DFT (PBEsol) run on Ti4C2SbTe [P-6m2] finished: shear modulus (Hill average) = 79.72 GPa, Young's modulus (Hill average) = 203.5 GPa, elastic constant C11 = 240.9 GPa, elastic constant C12 = 131.1 GPa, elastic constant C13 = 89.91 GPa, elastic constant C33 = 262.2 GPa
DFT (PBEsol) run on TiMo3CN3 [P3m1] finished: shear modulus (Hill average) = 247.9 GPa, Young's modulus (Hill average) = 602.7 GPa, elastic constant C11 = 632.4 GPa, elastic constant C12 = 183.1 GPa, elastic constant C13 = 187.4 GPa, elastic constant C33 = 821.7 GPa
MACE-MPA-0 (machine-learned potential) run on FeMoAl [P-3m1] (remark: not the ground state) finished: shear modulus (Hill average) = 55.71 GPa, Young's modulus (Hill average) = 152.0 GPa, elastic constant C11 = 311.7 GPa, elastic constant C12 = 170.0 GPa, elastic constant C13 = 110.5 GPa, elastic constant C33 = 285.7 GPa
PET-MAD-S 1.6 (machine-learned potential) run on YGeS [P4/nmm] finished: shear modulus (Hill average) = 55.92 GPa, Young's modulus (Hill average) = 137.6 GPa, elastic constant C11 = 169.4 GPa, elastic constant C12 = 57.87 GPa, elastic constant C13 = 40.31 GPa, elastic constant C33 = 153.6 GPa
PET-MAD-S 1.6 (machine-learned potential) run on Al8Ge [I4/mmm] finished: shear modulus (Hill average) = 24.64 GPa, Young's modulus (Hill average) = 67.14 GPa, elastic constant C11 = 116.8 GPa, elastic constant C12 = 59.71 GPa, elastic constant C13 = 68.39 GPa, elastic constant C33 = 105.5 GPa
PET-OMAD-S (machine-learned potential) run on CuInSSe [Cc] finished: shear modulus (Hill average) = 21.61 GPa, Young's modulus (Hill average) = 58.39 GPa, highest zone-centre vibration of the computed cell = 302.1 cm⁻¹, Poisson's ratio (Hill average) = 0.351, longitudinal speed of sound in a polycrystal = 4.186 km/s, transverse speed of sound in a polycrystal = 2.005 km/s
DFT (PBEsol) run on Zr2TaVN4 [P3m1] finished: shear modulus (Hill average) = 141.8 GPa, Young's modulus (Hill average) = 366.6 GPa, elastic constant C11 = 514.6 GPa, elastic constant C12 = 152.4 GPa, elastic constant C13 = 189.2 GPa, elastic constant C33 = 563.5 GPa
MACE-MPA-0+D3(BJ) (machine-learned potential) run on ordered VI0.25Br1.75 [P3m1] (remark: not the ground state) finished: shear modulus (Hill average) = 13.79 GPa, Young's modulus (Hill average) = 32.17 GPa, highest zone-centre vibration of the computed cell = 235.5 cm⁻¹, energy of mixing from VI2 and VBr2 in the P-3m1 structure = 10.32 meV/atom, Poisson's ratio (Hill average) = 0.166
Stillinger-Weber (force field) run on Cd3Zn2Se3Te2 [Cm] finished: shear modulus (Hill average) = 27.25 GPa, Young's modulus (Hill average) = 70.31 GPa, Poisson's ratio (Hill average) = 0.290, longitudinal speed of sound in a polycrystal = 4.018 km/s, transverse speed of sound in a polycrystal = 2.184 km/s, elastic Debye temperature = 239.1 K
PET-OMat-S (machine-learned potential) run on TiNb2Si2C5 [R3m] finished: shear modulus (Hill average) = 62.20 GPa, Young's modulus (Hill average) = 167.3 GPa, elastic constant C11 = 296.5 GPa, elastic constant C12 = 111.5 GPa, elastic constant C13 = 120.2 GPa, elastic constant C33 = 324.7 GPa
PET-OMat-S (machine-learned potential) run on Cd2HgZnTe4 [Cm] finished: shear modulus (Hill average) = 14.67 GPa, Young's modulus (Hill average) = 38.71 GPa, Poisson's ratio (Hill average) = 0.319, longitudinal speed of sound in a polycrystal = 3.038 km/s, transverse speed of sound in a polycrystal = 1.565 km/s, elastic Debye temperature = 160.0 K
rVV10 run on Mo4S3SeTe4 [P3m1] finished: shear modulus (Hill average) = 28.72 GPa, Young's modulus (Hill average) = 71.01 GPa, elastic constant C11 = 133.7 GPa, elastic constant C12 = 8.52 GPa, elastic constant C13 = 22.75 GPa, elastic constant C33 = 54.61 GPa
EAM (force field) run on Ag9Au [P4/mmm] finished: shear modulus (Hill average) = 30.89 GPa, Young's modulus (Hill average) = 84.52 GPa, elastic constant C11 = 163.4 GPa, elastic constant C12 = 65.23 GPa, elastic constant C13 = 94.88 GPa, elastic constant C33 = 125.0 GPa
PET-OMAD-S (machine-learned potential) run on CaScAu2Ga2 [P-3m1] finished: shear modulus (Hill average) = 37.95 GPa, Young's modulus (Hill average) = 96.97 GPa, elastic constant C11 = 178.5 GPa, elastic constant C12 = 76.99 GPa, elastic constant C13 = 33.97 GPa, elastic constant C33 = 79.35 GPa
MACE-MPA-0 (machine-learned potential) run on PdCu2Ga [P4/mmm] finished: shear modulus (Hill average) = 49.02 GPa, Young's modulus (Hill average) = 131.6 GPa, elastic constant C11 = 170.9 GPa, elastic constant C12 = 129.2 GPa, elastic constant C13 = 115.3 GPa, elastic constant C33 = 189.8 GPa
PET-OMat-S (machine-learned potential) run on TaMoAsP [Imm2] finished: shear modulus (Hill average) = 89.46 GPa, Young's modulus (Hill average) = 231.8 GPa, Poisson's ratio (Hill average) = 0.296, longitudinal speed of sound in a polycrystal = 5.596 km/s, transverse speed of sound in a polycrystal = 3.014 km/s, elastic Debye temperature = 396.4 K
SevenNet-0 (machine-learned potential) run on CoSi2Al6 [P-62m] finished: shear modulus (Hill average) = 12.02 GPa, Young's modulus (Hill average) = 34.39 GPa, elastic constant C11 = 129.2 GPa, elastic constant C12 = 92.01 GPa, elastic constant C13 = 64.86 GPa, elastic constant C33 = 82.41 GPa
MACE-MPA-0 (machine-learned potential) run on Sc2Sn2O7 [C2/m] finished: shear modulus (Hill average) = 35.96 GPa, Young's modulus (Hill average) = 97.12 GPa, highest zone-centre vibration of the computed cell = 881.9 cm⁻¹, Poisson's ratio (Hill average) = 0.350, longitudinal speed of sound in a polycrystal = 5.910 km/s, transverse speed of sound in a polycrystal = 2.836 km/s
DFT (PBEsol) run on Mg2Sc3AlO8 [R-3m] finished: shear modulus (Hill average) = 78.79 GPa, Young's modulus (Hill average) = 203.0 GPa, highest zone-centre vibration of the computed cell = 651.2 cm⁻¹, energy of mixing from MgAl2O4 and MgSc2O4 in the Fd-3m structure = 36.75 meV/atom, Poisson's ratio (Hill average) = 0.288, longitudinal speed of sound in a polycrystal = 8.636 km/s
PET-OMat-S+D3(BJ) (machine-learned potential) run on OsPSb [Pmn21] finished: shear modulus (Hill average) = 115.4 GPa, Young's modulus (Hill average) = 282.2 GPa, Poisson's ratio (Hill average) = 0.223, longitudinal speed of sound in a polycrystal = 5.503 km/s, transverse speed of sound in a polycrystal = 3.288 km/s, elastic Debye temperature = 415.1 K
PET-OMat-S (machine-learned potential) run on In3GaAlP5 [Cm] finished: shear modulus (Hill average) = 36.43 GPa, Young's modulus (Hill average) = 92.33 GPa, highest zone-centre vibration of the computed cell = 409.4 cm⁻¹, energy of mixing from Ga4AlP5 and In4AlP5 in the Imm2 structure = 5.426 meV/atom, Poisson's ratio (Hill average) = 0.267, Vickers hardness (empirical estimate) = 5.501 GPa
PET-MAD-S 1.6 (machine-learned potential) run on LiCa2AgBr6 [R3] finished: shear modulus (Hill average) = 10.89 GPa, Young's modulus (Hill average) = 28.85 GPa, elastic constant C11 = 39.95 GPa, elastic constant C12 = 20.71 GPa, elastic constant C13 = 20.43 GPa, elastic constant C33 = 43.39 GPa
DFT (PBEsol) run on BeScAlSe4 [I-4] finished: shear modulus (Hill average) = 13.80 GPa, Young's modulus (Hill average) = 37.15 GPa, elastic constant C11 = 55.49 GPa, elastic constant C12 = 30.00 GPa, elastic constant C13 = 35.77 GPa
SevenNet-0 (machine-learned potential) run on Sr2CaAu [P4mm] finished: shear modulus (Hill average) = 7.46 GPa, Young's modulus (Hill average) = 20.07 GPa, elastic constant C11 = 40.42 GPa, elastic constant C12 = 10.45 GPa, elastic constant C13 = 16.17 GPa, elastic constant C33 = 28.86 GPa